Calculated properties

atomic Ir adsorbed on Ir(211) precovered with 5.5 F per nm², 1.09 nm² cell
functional: rev-vdW-DF2
remark: an adsorbed state may be short-lived
shortest Ir_ads–Ir_surf distance: 2.54 Å